compound  space group  system  theory  E_strain [meV per atom]  σ_shear [GPa]
Ni2B  I4/mcm  +6.75% shear strain between [001] and [100]  PET-OMAD-S (machine-learned potential)  10.99  6.192